Simulation summary

- BaPdAs (barium palladium arsenide) [P213]: DFT-r2SCAN volume 26 A^3/atom
- Sr2Ga2O5 (strontium gallium oxide) [Pbca]: DFT-r2SCAN volume 14 A^3/atom